Simulation summary

PtPd4Ag3Au in Imm2, +3.38% shear strain between [001] and [100] by SOGGA11 -> density of states N(E) averaged over approximately EF ± 0.2 eV 0.570 states/eV per atom
Y₂Cu₂Cd in Immm, on the lattice of La2Cu2Cd by PBEsol -> density of states N(E) averaged over approximately EF ± 0.2 eV 0.781 states/eV per atom
In₃Te₂S₂ in C2/m by r2SCAN -> density of states N(E) averaged over approximately EF ± 0.2 eV 0.168 states/eV per atom
AgCu₈ in P3̄1m, +1% uniaxial strain along [1-100], other dimensions held by r2SCAN (remark: doubtful: the k-mesh, or the interpolation on it, may be too coarse) -> density of states N(E) averaged over approximately EF ± 0.2 eV 0.253 states/eV per atom
V₄RhPt in F4̄3m by SCAN -> density of states N(E) averaged over approximately EF ± 0.2 eV 0.818 states/eV per atom
CoGaAl in P4₂/mmc, +1% uniaxial strain along [001] by r2SCAN -> density of states N(E) averaged over approximately EF ± 0.2 eV 0.468 states/eV per atom, ΔE vs. the undeformed cell 1.350 meV/atom, uniaxial normal stress (compression negative) 2.958 GPa
FeCo₅Ge₂ in I4/mmm by PBEsol -> density of states N(E) averaged over approximately EF ± 0.2 eV 1.104 states/eV per atom, spin polarization around the Fermi energy -56.64 %, maximum atom-resolved spin moment 2.725 Bohr magnetons
Y₂PdAg in Fm3̄m by r²SCAN+SOC -> density of states N(E) averaged over approximately EF ± 0.2 eV 0.673 states/eV per atom
YPdAl₅ in P4/mmm, -0.5% uniaxial strain along [100] by LDA -> density of states N(E) averaged over approximately EF ± 0.2 eV 0.320 states/eV per atom
Zr₆In₂N in P4/mmm, -1% uniaxial strain along [110] by WC -> density of states N(E) averaged over approximately EF ± 0.2 eV 1.009 states/eV per atom
CsTlRuF6 in F-43m by SOGGA11 (remark: doubtful: the average over energy may be far from the value at the Fermi level itself, and can even change the other way) -> density of states N(E) averaged over approximately EF ± 0.2 eV 0.921 states/eV per atom
Sc5In4Ge in P4/mmm, +3% biaxial strain in the (110) plane by r2SCAN -> density of states N(E) averaged over approximately EF ± 0.2 eV 1.024 states/eV per atom, ΔE vs. the undeformed cell 14.22 meV/atom, mean in-plane stress (negative in compression) 3.378 GPa